1. orthorhombic Ca-Pd-Au compound Ca6Pd5Au (Immm): DFT (r2SCAN) reflectivity at 450 nm 52 %, reflectivity at 550 nm 67 %, reflectivity at 633 nm 75 %, reflectivity at 650 nm 76 %
2. tetragonal Cu2MnInS4 (copper manganese indium sulfide) (I-42m): DFT (r2SCAN) reflectivity at 450 nm 26 %, reflectivity at 550 nm 19 %, reflectivity at 633 nm 15 %, reflectivity at 650 nm 14 %
3. orthorhombic SrSi6 (strontium silicide) (Cmcm): DFT (r2SCAN) reflectivity at 450 nm 53 %, reflectivity at 550 nm 45 %, reflectivity at 633 nm 43 %, reflectivity at 650 nm 43 %
4. tetragonal Hf-Mo-Sn compound HfMoSn (I4mm): DFT (r2SCAN) reflectivity at 450 nm 54 %, reflectivity at 550 nm 54 %, reflectivity at 633 nm 55 %, reflectivity at 650 nm 54 %
5. monoclinic Ti2PtSi2 (titanium platinum silicide) (C2/m): DFT (r2SCAN) reflectivity at 450 nm 47 %, reflectivity at 550 nm 50 %, reflectivity at 633 nm 53 %, reflectivity at 650 nm 53 %
6. rhombohedral Ba-Ni-Ru-Ga compound Ba2NiRuGa6 (R-3m): DFT (r2SCAN) reflectivity at 450 nm 54 %, reflectivity at 550 nm 47 %, reflectivity at 633 nm 49 %, reflectivity at 650 nm 50 %
7. tetragonal Ni-Ru-Sn compound NiRuSn4 (I4/mcm): DFT (r2SCAN) reflectivity at 450 nm 49 %, reflectivity at 550 nm 49 %, reflectivity at 633 nm 47 %, reflectivity at 650 nm 47 %
8. hexagonal Y-Mn-Ru compound Y2MnRu3 (P6_3/mmc): DFT (r2SCAN) reflectivity at 450 nm 58 %, reflectivity at 550 nm 58 %, reflectivity at 633 nm 59 %, reflectivity at 650 nm 59 %
9. La2Cu4AuGe3 (P-4m2): DFT (r2SCAN) reflectivity at 450 nm 47 %, reflectivity at 550 nm 47 %, reflectivity at 633 nm 52 %, reflectivity at 650 nm 54 %
10. trigonal Zn-Ga-Al compound Zn7Ga4Al (P-3m1): DFT (r2SCAN) reflectivity at 450 nm 86 %, reflectivity at 550 nm 83 %, reflectivity at 633 nm 86 %, reflectivity at 650 nm 86 %
11. ZrCoNiIn (F-43m): DFT (r2SCAN) reflectivity at 450 nm 41 %, reflectivity at 550 nm 43 %, reflectivity at 633 nm 60 %, reflectivity at 650 nm 61 %
12. trigonal As2PZr3 (P-3m1): DFT (r2SCAN) reflectivity at 450 nm 44 %, reflectivity at 550 nm 40 %, reflectivity at 633 nm 39 %, reflectivity at 650 nm 39 %
13. cubic V-Ir-Al compound V2IrAl (F-43m): DFT (r2SCAN) reflectivity at 450 nm 60 %, reflectivity at 550 nm 55 %, reflectivity at 633 nm 51 %, reflectivity at 650 nm 51 %
14. tetragonal Ru-Ga-Al compound Ru2GaAl (P4/mmm): DFT (r2SCAN) reflectivity at 450 nm 40 %, reflectivity at 550 nm 23 %, reflectivity at 633 nm 47 %, reflectivity at 650 nm 57 %
15. hexagonal Sr2NiAgAs2 (strontium nickel silver arsenide) (P-6m2): DFT (r2SCAN) reflectivity at 450 nm 36 %, reflectivity at 550 nm 32 %, reflectivity at 633 nm 31 %, reflectivity at 650 nm 30 %
16. tetragonal TbPt2Ge2 (terbium platinum germanide) (P4/nmm): DFT (r2SCAN) reflectivity at 450 nm 39 %, reflectivity at 550 nm 45 %, reflectivity at 633 nm 55 %, reflectivity at 650 nm 56 %